{"compound": "corundum (alumina)", "system": "C-for-O substitution paired with a Ca-for-Al substitution, charge 0, spin 1/2, about C1 symmetry, nucleus: O with 4 Al at 1.85 to 1.96 Å, 2.58 Å from the atom with the most spin", "method": "HSE06", "remark": "this charge is never the stable one", "net p spin on the atom (in its PAW sphere) [electrons]": 0.033}